Compound	Symmetry	Functional	Resistivity × MFP, worst axis [×10⁻¹⁶ Ω m²]
Y2Ni3RhAs4	P-4m2	r²SCAN	39.0
CaLaPd6	P-6m2	r²SCAN	23.4